MoZn3 (space group P4/mmm) / r2SCAN+SOC / D(E) averaged from about 0.2 eV below to about 0.2 eV above E$_F$ 0.444 states/eV per atom / average v$_F$ 5.181 10⁵ m/s